Calculated properties

crystal & case & theory & remark & result \\
\hline
O_i in a-In-Ga-Zn-O (In:Ga:Zn = 4:2:3) & peroxide dumbbell when relaxed at charge 0, O–In bonds of 2.11/2.29 Å at one end and 2.17/2.21 Å at the other, ε$_{F}$ at CBM, vs. ½O$_{2}$ & DFT-HSE06 & a learned potential made the glass; not checked against measurements, and a related check on crystals missed; one site in one model & energy required to form the defect in charge state 0 1.01 eV; energy required to form the defect in charge state -2 -0.10 eV \\
InGaZnO$_{4}$ (amorphous, quench rate = 3 K/ps) & Ga atom (bonded to 4 O; 2.35 Å from the defect) at an O vacancy holding two H (charge +2; as one H on metal and a hydroxyl; the missing O was bonded to 3 Ga; nearest metals Ga at 1.6 Å, Ga at 2.1 Å, Ga at 2.7 Å, Ga at 2.9 Å and In at 3.4 Å) & HSE06 on r²SCAN geometries & such values missed their lab check; a learned potential made the glass; includes a lasting rearrangement of the glass; the sign means little, as η is near 1 & ⁷¹Ga C_Q -22.0 MHz \\
amorphous HfO2 & reaction Hf-O + H2 → Hf-H + H-O of one molecule with one Hf-O bond, at one 1.91 Å bond picked for a low product, with the attacked Hf bonded to 6 O, and the leaving O to 2 Hf at an angle of 140° to the bond, in the product & r²SCAN+rVV10 & a learned potential made the glass; the attacked bond doesn't fully break & Bader charge on the attacked Hf atom 2.60 e; Bader effective charge of the departing O atom -1.31 e; partial charge (Bader) on the attacking H of the molecule -0.56 e; QTAIM charge of the transferred H atom 0.67 e \\
clean C54 TiSi$_{2}$(001) surface & surface Si atom (bonded to 2 Si and 4 Ti, and to C of the adsorbate; level with the adsorbate-free surface's top heavy atom) beside reacted hexafluorobutadiene (split into C4F3 (on Si and Ti) and 3 × F (on Ti)), surface concentration Γ = 0.64 nm⁻² & RPBE ΔSCF on r²SCAN+rVV10 geometries & its lab check passed, but had no case like this; the thin slab distorts; the surface is metastable, as it has a lower form; other products may be lower & Si 2p3/2 XPS peak position on a Fermi-referenced binding-energy scale calibrated with one measured line 99.51 eV; Si 2p3/2 binding energy shift relative to the substrate peak 0.44 eV \\
reaction Ir(acac)* + H* → Ir* + Hacac* on Si-terminated IrSi(011) (axes b < a < c) & Hacac: acetylacetone (enol), acac: acetylacetonate & r²SCAN+rVV10//rev-vdW-DF2 & this method puts whole depositions too far uphill & reaction energy for separately adsorbed reactants and products 0.72 eV \\
CO elimination from gaseous Ru(CO)$_{4}$(PH$_{3}$)⁺ yielding Ru(CO)$_{3}$(PH$_{3}$)⁺ & - & ωB97M-V//ωB97X-D3(BJ) & not checked against measurements; far from the other functionals & D(0 K) 1.07 eV \\
gas-phase reaction tmeda → 2 CH3N(CH2)CH3 & tmeda: tetramethylethylenediamine & a collision-limit estimate on PBE0-D3(BJ) with Lindemann falloff & not checked against measurements & log10 of the upper-bound rate coefficient in s⁻¹ (300 °C, 100 Pa N$_{2}$ buffer gas) -4.6 \\
ALD surface step Ti(CH$_{3}$C(CH$_{3}$)O)* → Ti* + CH$_{3}$C(CH$_{3}$)O* on the N/Ti-terminated TiN(100) slab & - & harmonic transition-state theory on rev-vdW-DF2 & this method missed its lab check on barriers & log10 of the rate constant of the forward reaction in s⁻¹ at 200 °C -4.8; log10 of the rate constant of the forward reaction in s⁻¹ at 300 °C -1.5; log10 of the rate constant of the forward reaction in s⁻¹ at 400 °C 0.6; log₁₀(k_−1/s⁻¹), reverse step, per site with θ = 1 for each reacting adsorbate, T = 300 °C 13.1 \\
gaseous BiOF & name: fluorooxobismuth & B2GP-PLYP-D3(BJ)//ωB97X-D3(BJ) & not checked against measurements & vertical ionization energy 10.58 eV; adiabatic ionization energy (AIE) 10.12 eV; vertical first electron affinity 1.43 eV; electron affinity E(optimized neutral) − E(optimized anion) 1.70 eV; vertical detachment energy of the anion 1.70 eV \\
Al(001)/P4mm-PbTiO$_{3}$(001)/Al(001) junction in short circuit & 17 cation planes thick, ending in PbO, fcc Al strained to fit the film, abrupt single-domain model & RPBE on r²SCAN+rVV10 geometries & the same calculation in r2SCAN+rVV10 missed its lab check; sensitive to the k-mesh; a band edge is near the Fermi level in r2SCAN+rVV10, so carriers may spill into the film; includes any change in the interface's bonding & n-type SBH difference between polarization states (away from minus toward the electrode) 0.41 eV \\
wurtzite-phase GaN (0001) layer between two grounded Ti-terminated TiC (111) contacts & 8 cation layers thick, TiC (NaCl structure) strained to the film's in-plane lattice, single-domain state, abrupt interfaces, layer 1 on the negative bound-charge side & r²SCAN+rVV10 & not checked against measurements & average cation Bader charge in cation layer 1 1.59 e; average cation Bader charge in cation layer 2 1.61 e; average cation Bader charge in cation layer 3 1.62 e; average cation Bader charge in cation layer 4 1.62 e; average cation Bader charge in cation layer 5 1.62 e; average cation Bader charge in cation layer 6 1.62 e \\
H$_{3}$O⁺-assisted hydrolysis of Ga(OH)$_{2}$(H$_{2}$O)–AsH$_{2}$ (a cluster mimicking GaAs) at the Ga–As bond in water & 1 M etchant, +4 explicit H2O, hydrolytic cleavage & r²SCAN-D4/SMD//B3LYP-D4 & this method missed its lab check; the change with temperature is unreliable; the metal has fewer neighbors than in many solids, so may react far more easily than its film; the metal may hold too few waters; ωB97M-V's barriers on metals are below measured ones & common logarithm of the transition-state theory (TST) rate per bond per second in 1 molar etchant at 80 °C 3.5; common logarithm of the transition-state theory (TST) rate per bond per second in 1 molar etchant at 160 °C 5.2 \\